| compound | method | remark | formation energy E_f [eV per atom] |
|---|---|---|---|
| amorphous Si64Al31Y5 oxynitride with 17% N | r2SCAN | a learned potential made the glass | -2.645 |